Calculations on ZrV3C4 (R-3m) with HSE12s yield a calculated band gap Eg of 0.00 eV.
With HSE06 hybrid DFT, we obtain for a (110)-oriented Al₃Cu₄W surface (P4/mmm, No. 123) (9.7 Å film) a calculated band gap Eg of 0.00 eV.
With HSE06 hybrid DFT, we obtain for Sc₈Te₉Se₃ (Pm, No. 6) a calculated band gap Eg of 0.67 eV.
Calculations on the (100) surface of Sn2HgBi2 (P4/mbm) (12.9 Å film) with HISS+SOC yield a calculated band gap Eg of 0.00 eV.
Calculations on a (100) film of PdNi4 (about 7 Å thick ({211} on the underlying cubic axes)) with WC yield a calculated band gap Eg of 0.00 eV.
With r2SCAN meta-GGA, we obtain for a (110)-oriented SnZn₂O₄ surface (Cmmm, No. 65) (4.8 Å film) a calculated band gap Eg of 2.19 eV.
Calculations on a (100)-oriented Zn₂IrY₈ surface (C2/m, No. 12) (8.4 Å film) with HSE12s yield a calculated band gap Eg of 0.00 eV.
With GGA-PBEsol, we obtain for the (100) surface of TiSi (Cmmm) (16.2 Å film) a calculated band gap Eg of 0.00 eV. When bulk TiSi (Pnma) is measured, the band gap is 0 eV (metallic, no gap).